the gas-phase dissociative ionization e⁻ + MoCpMe → MoCp + CH3⁺ + 2 e⁻ by PBE0-D3(BJ)//ωB97X-D3(BJ) (remark: not checked against measurements) => thermochemical onset at 0 K 12.97 eV
a-InGaO (In:Ga = 1:5), Ga atom (neighbours O at 1.86, 1.89 and 1.89 Å; nearest metal Ga at 2.80 Å; 1.6 Å from the defect) with the most spin in its sphere at an O vacancy (charge +1; the missing O was bonded to 3 Ga; nearest metals Ga at 1.6 Å, Ga at 1.8 Å, Ga at 2.1 Å, Ga at 3.2 Å and Ga at 3.9 Å) by HSE06 on r2SCAN geometries (remark: a learned potential made the glass; this form is never the stable one in HSE06) => s-orbital spin population in the atom's PAW sphere 0.085 electrons, p component of the local spin magnetization in the PAW sphere 0.100 electrons, d component of the site-projected spin magnetisation (PAW sphere) 0.015 electrons
vacancy-compensated Ca-doped Pca2₁ Hf$_{0.5}$Zr$_{0.5}$O$_{2}$, Ca on 3.12% of cation sites and vacancies on 1.56% of O sites, Zr$_{16}$Hf$_{15}$CaO$_{63}$ SQS (one configuration), (001) film, in-plane strain 0% biaxial, single domain, long axis labelled 1, polarization axis labelled 3 with its sense taken from the fluorite parent by r2SCAN+rVV10 (remark: not checked against measurements) => elastic constant C$_{44}$ 88 GPa, elastic constant C$_{55}$ 85 GPa, elastic constant C$_{66}$ 121 GPa
tantalum impurity at the CSL Σ5 (210)[001] symmetric tilt boundary in fcc copper, areal solute density 1/0.86 nm⁻² by RPBE (remark: the same calculation in r2SCAN missed its lab check) => energy change on moving the solute from a substitutional site in bulk Cu to the most stable segregation site -0.39 eV
one W atom on free-standing pristine monolayer h-BN, at 6% biaxial tension by HSE06+rVV10 on r2SCAN+rVV10 geometries (remark: not checked against measurements; assumes that the spin changes freely) => barrier to cross the sheet from its landing position 1.96 eV
pristine W(110), N atom (in C6H17N3Si; bonded to 2 C and Si, and to W of the surface; N-C 1.47 Å, N-Si 1.92 Å, N-surface W 2.20 Å) of reacted SiH(NMe2)3 (split into C6H18N3Si (on W) and H (on W)), surface coverage 0.88 nm⁻² by r2SCAN ΔSCF on r2SCAN+rVV10 geometries (remark: its lab check passed, but had no case like this; other products may be lower) => N 1s core-level binding energy relative to E$_{F}$ (calibrated against one experimental peak) 399.06 eV
AlRu (space group Pm$\bar{3}$m, cubic), boron interstitial, minimum-energy position, 2 Al and 4 Ru around B, α-B (rhombohedral) as the reservoir by r²SCAN (remark: not checked against measurements) => energy of solution ΔE$_{sol}$ (ZPE not included) 0.86 eV
adsorbed CHF$_{3}$ on the hydroxylated ($\bar{1}$11) surface of monoclinic ZrO$_{2}$, with 4.5 bridging OH groups per nm², molecular adsorbate, areal density 0.75 nm⁻² by r2SCAN+rVV10 => surface preparation energy (distortion to the adsorption geometry) 0.03 eV, molecular deformation energy on adsorption 0.03 eV, adsorbate-slab interaction energy, excluding deformation energies -0.68 eV, dispersion component of the adsorption energy from the nonlocal correlation functional -0.22 eV, ΔZPE_ads 0.02 eV, highest harmonic ν̃ of the adsorbate 3166 cm⁻¹
a shorted capacitor of polar (Pca21) ZrO2 (001) between Pt(111) electrodes, 8 cation planes thick, fcc Pt strained to fit the film, abrupt single-domain model, polarization counted from cubic fluorite by TASK on r2SCAN+rVV10 geometries (remark: the same calculation in r2SCAN+rVV10 missed its lab check; the electrode is strained by up to 5.3%; an electrode reconstructed; includes any change in the interface's bonding) => change in electron Schottky barrier height on polarization reversal (P away from minus toward the electrode) -0.11 eV
polar orthorhombic (Pca21) Hf0.5Zr0.5O2 with Ti on 6.25% of the cation sites, (001) film at -2% biaxial strain, one quasi-random Hf15Zr15Ti2O64 cell, uniform polarization reversal with oxygen crossing the cation planes, through Pbcm by PBEsol (remark: the same calculation in r2SCAN+rVV10 missed its lab check; real films switch at far lower fields) => intrinsic E$_{c}$ from the steepest slope of the path (forward) 17.1 MV/cm, intrinsic E$_{c}$ from the steepest slope of the path (backward) 17.1 MV/cm
vapor-phase elimination of atomic O from OsOCl to give OsCl by B2GP-PLYP-D3(BJ)//ωB97X-D3(BJ) (remark: not checked against measurements) => 0 K bond dissociation energy 6.26 eV
Cr + In system (two neutral atoms in free space), collision treated classically, repulsive wall only, lowest state found, as a function of relative translational energy by scalar-relativistic LDA (remark: not checked against measurements) => momentum-transport cross section for collisions at 100 eV 4.41 Å², momentum-transport cross section for collisions at 300 eV 2.66 Å², momentum-transport cross section for collisions at 1000 eV 1.41 Å², momentum-transport cross section for collisions at 3000 eV 0.748 Å²
a-InZnO (In:Zn = 1:5), Zn atom (bonded to 4 O; 3.21 Å from the defect) at an O vacancy (charge +2; the missing O was bonded to 4 Zn; nearest metals Zn at 1.7 Å, Zn at 2.1 Å, Zn at 2.9 Å, Zn at 2.9 Å and Zn at 3.0 Å) by HSE06 on r2SCAN geometries (remark: such values missed their lab check; a learned potential made the glass) => C_Q (e²qQ/h) of ⁶⁷Zn 21.0 MHz
a-InGaO (In:Ga = 2:1), O atom (bonded to 3 In and 1 Ga at 1.83 to 2.60 Å) (the higher in coupling of 2 such), melt-quench model no. 2, without defects by LAK on r2SCAN geometries (remark: such values missed their lab check; a learned potential made the glass) => ¹⁷O NMR quadrupolar coupling parameter C_Q -3.25 MHz
the gas-phase reaction AlCpI2 → AlI2 + Cp by a collision-limit estimate on PBE0-D3(BJ) with Lindemann falloff (remark: not checked against measurements) => log10(k$_{max}$ / s⁻¹) at 300 °C in 100 Pa N$_{2}$, with k$_{max}$ an upper bound on the rate constant -9.1
Cl + Sn system (two neutral atoms in free space), collision treated classically, repulsive wall only, lowest state found, as a function of relative translational energy by scalar-relativistic CCSD(T) (remark: not checked against measurements; less sure, as one determinant describes the pair poorly) => momentum-transport cross section for collisions at 1000 eV 1.35 Å²
amorphous MoO3 with 4.1 OH per nm² (a model of molybdenum's native oxide), reaction O-H* + MoOF4 → O-MoOF3* + HF, 1.46 nm² cell, gas at 10 Pa by transition-state theory on r2SCAN+rVV10 (remark: this method missed its lab check on sticking probabilities; a lower path may exist; from a constrained structure, not a true saddle; one patch of a glass that a learned potential made; with estimated vibrations) => activation energy for reaction out of the adsorbed state from the Arrhenius equation at 250 °C 0.65 eV, lg(A/s⁻¹) for the forward reaction of the adsorbed reactant, T = 250 °C 13.0, log10[k(250 °C)/s⁻¹] for the adsorbed precursor state reacting 6.7, log10 γ (γ = reaction probability per collision) at 250 °C -2.7
coincidence interface of Si-terminated NiSi2(111) with Ta-terminated WC-type TaN(0001), 7:12 coincidence cell, rotation angle 10.9°, TaN strained by -1% and -1% by r2SCAN+rVV10 (remark: not checked against measurements; an idealized interface) => W$_{sep}$ for cleavage within the NiSi$_{2}$, interfacial NiSi$_{2}$ layer left on the interface 2.60 J/m²
gas-phase dissociative ionization e⁻ + Ir(Me-amd)(CO) → Ir(CO) + Me-amd⁺ (rearranged) + 2 e⁻, Me-amd: N,N'-dimethylacetamidinato by B2GP-PLYP-D3(BJ)//ωB97X-D3(BJ) (remark: not checked against measurements) => thermochemical onset at 0 K 11.86 eV
amorphous mixed oxide of indium, gallium and zinc in the atomic proportions 3:1:2, O atom (bonded to 3 In and 1 Zn; 3.20 Å from the defect) at interstitial H (charge -1; as a hydroxyl; nearest metals In at 2.6 Å, In at 2.7 Å, In at 3.0 Å, In at 3.0 Å and In at 3.1 Å) by r²SCAN (remark: such values missed their lab check; a learned potential made the glass; the structure isn't a minimum in HSE06; it may ionize in a larger cell; metals trap two of the electrons, and in HSE06 such forms are almost never as stable as charge +1; includes a lasting rearrangement of the glass) => ¹⁷O NMR quadrupolar coupling parameter C_Q 2.37 MHz, electric field gradient asymmetry parameter 0.40
Ti(CH3CH(CH3)O)4 adsorbed on Si-terminated C54-TiSi2(111) precovered with 17.6 Ti per nm², 1.82 nm² cell by rev-vdW-DF2 (remark: an adsorbed state may be short-lived) => net Bader charge of the adsorbate -2.02 e, adsorption-induced work function change -0.84 eV, highest unscaled harmonic adsorbate frequency ω$_{max}$ 3069 cm⁻¹
regular network O atom close to the interface of amorphous Al$_{2}$O$_{3}$ on amorphous InGa$_{3}$Zn$_{2}$O$_{8}$, 2.8 Å into the amorphous InGa3Zn2O8 from interface 2, total charge +1, reaction: O-H → H on another O, sought towards the channel's middle by r²SCAN (remark: one path at one site in one model; the products have a lower arrangement; not checked against measurements) => barrier height for the reverse reaction 0.18 eV, total-energy change from initial to final state 0.19 eV
Ge–H bond cleavage in the germanium cluster model Ge(GeH$_{3}$)$_{2}$F-H by OH⁻ in aqueous solution, associative pathway, 3 additional explicit waters, etchant concentration 1 mol/L by PBE0-D3(BJ)/SMD//B3LYP-D4 (remark: this method missed its lab check; no saddle was found, so a constrained structure stands in for it) => free energy of the second transition state (Ge–H bond breaking) relative to the isolated reactants at 25 °C 93.5 kJ mol⁻¹
Al$_{0.75}$Sc$_{0.25}$N (wurtzite), Lu content 4.17% of cation sites, stress-free, one Al$_{34}$Sc$_{12}$Lu$_{2}$N$_{48}$ SQS, homogeneous ferroelectric reversal along the path through the layered-hexagonal nonpolar reference by PBEsol (remark: the same calculation in r2SCAN+rVV10 missed its lab check; real films switch at far lower fields) => intrinsic E$_{c}$ from the steepest slope of the path (forward) 13.0 MV/cm, intrinsic E$_{c}$ from the steepest slope of the path (backward) 12.4 MV/cm
gaseous AlMe(iPr), name: isopropyl(methyl)aluminium by ωB97X-D3(BJ) => ZPE 3.489 eV
atomic F adsorbed on Si-terminated MnP-type RhSi(011) (axes b < a < c) by r2SCAN+rVV10//rev-vdW-DF2 (remark: the same calculation in rev-vdW-DF2 missed its lab check on binding energies) => G$_{ads}$ (harmonic), 10 Pa, 200 °C -4.39 eV, G$_{ads}$ (harmonic), 10 Pa, 300 °C -4.18 eV, G$_{ads}$ (harmonic), 10 Pa, 400 °C -3.97 eV
rhombohedral Bi$_{2}$Te$_{3}$ (space group R$\bar{3}$m, rhombohedral), substitutional carbon on the bismuth site by r2SCAN+rVV10 with HSE06 band edges (remark: this method missed its lab check) => most positive stable charge state 0.00 e, lowest stable defect charge state -1 e
monoclinic HfO2 (space group P21/c), Mg on Hf's site next to a vacancy of O, charge -1, spin 1/2, on the O site with 3 Hf at a mean 2.08 Å, about C1 symmetry, nucleus: Hf with 7 O at 2.05 to 2.25 Å, 3.38 Å from the atom with the most spin by HSE06 => net spin within the atom's Voronoi cell 0.007 electrons, s-orbital spin population in the atom's PAW sphere 0.001 electrons, N$_{d}$↑ − N$_{d}$↓ in the atom's PAW sphere 0.007 electrons
m-HfO$_{2}$(001) on a-SiO$_{2}$, Si atom (bonded to 4 O at 1.59 to 1.73 Å; 3.2 Å from the defect's centre; 0.9 Å into the amorphous SiO2 from the interface) at an O vacancy (charge +2; 3.5 Å into the amorphous SiO2 from the interface) in a stack by r2SCAN ΔSCF on HSE06 geometries (remark: atoms' shifts narrowly missed their lab check; one small model of the interface; includes a wider rearrangement of the stack; atoms move off their sites; the frozen core made Si's shifts 12% too large in test molecules) => ΔBE(Si 2p) vs. the interior mean of defect-free amorphous SiO$_{2}$ 0.46 eV
clean beta-phase Ga$_{2}$O$_{3}$(010) substrate after ZrCl$_{4}$ adsorption, molecular adsorbate, areal density 0.73 nm⁻² by r2SCAN+rVV10 (remark: the surface is metastable, as it has a lower form; at best metastable, as a reacted form is lower in r2SCAN+rVV10; a bond of the surface opens) => net Bader charge of the adsorbate 0.10 e, vacuum energy level shift on adsorption 0.40 eV
vapor-phase SiF₂ insertion into a bond of RhCl(PF₃)₂ producing Rh(SiClF₂)(PF₃)₂ by ωB97X-D3(BJ) (remark: the bond is only partly broken in the product) => interatomic distance of the former Rh–Cl bond in the product 2.49 Å, Mayer bond order of the broken Rh-Cl bond in the product 0.40, length of the newly formed Rh–Si bond in the product 2.24 Å, Mayer bond order of the new Rh-Si bond in the product 0.96, length of the newly formed Si–Cl bond in the product 2.16 Å, Mayer bond order of the new Si-Cl bond in the product 0.87
bare TiN(100), methoxo(methyl)bis(methylcyclopentadienyl)hafnium adsorbed, 1.16 nm² cell by r2SCAN+rVV10 (remark: not checked against measurements) => energy of molecular adsorption, with negative values meaning bound -1.41 eV